Computed values

At the r2SCAN+U level, SrLa2MnO6 (P21/c) shows a volume per atom of 13.7 Å³ per atom. According to r2SCAN meta-GGA, the (104) face of CrMo₃ (P4/nmm) has a work function φ of 4.58 eV. According to r2SCAN+rVV10, GaSb₃O₆ (P1̄) has a ρ of 5.50 g cm⁻³, a decomposition energy ΔEd (compound minus competing phases) of 46 meV atom⁻¹ and a cohesive energy Ec of 4.43 eV/atom. At the r2SCAN+rVV10 level, WNbS₄ (Pm) shows a ΔEf of -1.06 eV/atom.